{"formula": "AlAg2YGd2", "sg": "I4mm, #107", "xc": "DFT (PBEsol)", "E_mix (ref. Y3Ag2Al and Gd3Ag2Al, both P4/mmm) [meV/atom]": 2.130, "isotropic Poisson ratio (VRH)": 0.319, "aggregate compressional wave velocity VP [km s⁻¹]": 3.697, "transverse sound velocity vt of the polycrystalline aggregate [km s⁻¹]": 1.906, "elastic Debye temperature θD [K]": 222.7}